DFT results

Au2 In2 Sb1 (space group P-3m1, no. 164), +2% (0001) biaxial strain | r2SCAN+D3(BJ) | theoretical band gap 0.0 eV
Al2 Mn1 O6 Ti1 (space group R3, no. 146), -1% (0001) biaxial strain | LC-ωPBE (remark: not the ground state) | net moment 0.5 μB per atom
Ga3As2Sb (space group Immm), on the lattice of In3As2Sb | HSE06 hybrid DFT | theoretical band gap 0.0 eV
Hg2 Mg1 S2 Se4 Zn3 (space group Cm, no. 8) | PBE0 | theoretical band gap 2.1 eV
Au2 Cu3 Ga2 Ni1 (space group Amm2, no. 38) | r2SCAN+rVV10 | density of states within about 0.2 eV of the Fermi level 0.338 states/eV per atom
ordered MgSn0.75Ge0.25Sb2 (space group P1, no. 1) | r2SCAN meta-GGA | density 4.582 g/cm³ | mean distance to the nearest neighbour 2.764 Å | lattice constant a 7.507 Å | lattice constant b 7.876 Å | lattice constant c 9.193 Å | mean distance from the Sb site to its 4 nearest neighbours 2.807 Å
C15 KBi2 | DFT-LDA | theoretical band gap 0.0 eV [measured: band gap = 0 eV (a metal, no gap)]
B1 Li1 Mg1 N2 (space group I-4m2, no. 119) | PET-OMAD-S (machine-learned potential) | elastic constant C44 7.59 GPa | Poisson's ratio (Hill average) 0.379 | longitudinal speed of sound in a polycrystal 7.668 km/s | transverse speed of sound in a polycrystal 3.388 km/s | elastic Debye temperature 488.5 K